DFT results

Crystal  System  Functional  Remark  Energy change on moving the solute from a substitutional site in bulk Mo to the segregation site [eV]
Ar at a Σ = 13 (431)[-111] symmetric tilt GB in body-centred cubic Mo  on the Mo site under the strongest compression, 1 solute/1.01 nm²  r2SCAN meta-GGA  this method missed its lab check  -1.11